We ran DFT-r2SCAN on a two-dimensional structure of ZnIn$_2$S$_4$ (biaxially strained in plane by +2.4%) and found that its energy relative to the unstrained cell is 11.22 meV/atom and its mean in-plane stress, positive in tension is 4.160 N/m.
When CoNi$_6$Cu in P4/mmm (under uniaxial strain of +0.8% in the [001] direction) is calculated with EAM (force field), the energy relative to the unstrained cell is 0.285 meV/atom and the uniaxial stress, positive in tension is 1.045 GPa.
We ran DFT-PBEsol on ordered In$_{0.5}$Ga$_{0.5}$As in Aem2 (-1.5% strain along [001], no Poisson relaxation) and found that its energy relative to the unstrained cell is 1.760 meV/atom and its uniaxial stress, positive in tension is -1.318 GPa.
When NiAgCu$_2$ in R3m (under uniaxial strain of -2% in the [0001] direction) is calculated with MACE-MPA-0 (machine-learned potential), the energy relative to the unstrained cell is 2.906 meV/atom and the uniaxial stress, positive in tension is -3.496 GPa.
We ran DFT-PBEsol on Ni2InSb in Pmn21 (+1.8% shear strain between [001] and [010]) and found that its energy relative to the unstrained cell is 0.943 meV/atom and its shear stress is 1.018 GPa.
We ran DFT-PBE on AgIn in P-6m2 (+2% (11-20) biaxial strain) (remark: doubtful) and found that its energy relative to the unstrained cell is 0.289 meV/atom.
We ran CHGNet 0.3.0 (machine-learned potential) on a two-dimensional structure of Bi$_2$Se$_2$Te (biaxially strained in plane by +1.6%) and found that its energy relative to the unstrained cell is 0.618 meV/atom and its mean in-plane stress, positive in tension is 0.169 N/m.
We ran optB88-vdW on Hf$_2$TiSiO$_8$ in I-4m2 (under uniaxial strain of -2.4% in the [110] direction) and found that its energy relative to the unstrained cell is 3.002 meV/atom and its uniaxial stress, positive in tension is -3.448 GPa.
When Al$_7$Ga$_2$P$_3$As$_6$ in Cm (under uniaxial strain of -1.5% in the [100] direction) is calculated with PET-OMAD-S (machine-learned potential), the energy relative to the unstrained cell is 1.576 meV/atom and the uniaxial stress, positive in tension is -1.513 GPa.
When WTiO$_4$ in Imm2 (+3.6% equibiaxial strain in (001), other strain components zero) is calculated with DFT-PBEsol (remark: doubtful), the energy relative to the unstrained cell is 43.25 meV/atom.
When ordered Ge$_{0.5}$Si$_{2.5}$N$_4$ in Pm (-1% (001) biaxial strain) is calculated with MACE-MPA-0+D3(BJ) (machine-learned potential), the energy relative to the unstrained cell is 3.039 meV/atom and the mean in-plane stress, positive in tension is -4.604 GPa.
We ran PET-OMat-S (machine-learned potential) on Ag9InSn2 in P-6m2 (-1.2% biaxial strain in the (11-20) plane) and found that its energy relative to the unstrained cell is 1.147 meV/atom and its mean in-plane stress, positive in tension is -0.709 GPa.